formula & symmetry & theory & E_f [eV atom⁻¹] \\
\hline
AsAu2GaGe3 & Pmma, No. 51 & r2SCAN & 0.0 \\
Ti(CO3)2 & P-3 & HSEsol & -2.0 \\
In2S4Sr & Fddd, No. 70 & r2SCAN & -1.3 \\
IrO40SbSn14Ti4 & P-1, No. 2 & r2SCANh & -2.1 \\